DFT results

one Mg atom filling a monovacancy 3.0 Å beneath the Ru(10-10) surface by r²SCAN+rVV10 on rescaled rev-vdW-DF2 geometries (remark: the same calculation in rev-vdW-DF2 missed its lab check on pure metals) => substitutional energy of Mg at the Ru site (μ_Mg and μ_Ru from the pure solids) 0.65 eV, ΔE_seg (this site minus the equivalent site at 4.6 Å depth) -0.03 eV
W_Si in NiSi(111) (Ni/Si-terminated, site depth 4.9 Å), axes b < a < c by RPBE on rescaled rev-vdW-DF2 geometries (remark: the same calculation in rev-vdW-DF2 missed its lab check on pure metals) => substitutional energy of W at the Si site (μ_W and μ_Si from the pure solids) 2.86 eV
substitutional In at a lattice site 4.0 Å below the ferromagnetic Co(0001) surface by rev-vdW-DF2 (remark: this method missed its lab check on pure metals) => energy to replace one cobalt atom with indium, referred to gaseous InH3 less 3/2 H2 and to ferromagnetic solid cobalt -0.95 eV
Ru_Ti substitutional defect in amorphous Ti47N33O20, mean over sites by RPBE on r²SCAN geometries (remark: not checked against measurements; a learned potential made the glass) => substitution energy relative to bulk Ru and bulk Ti 2.92 eV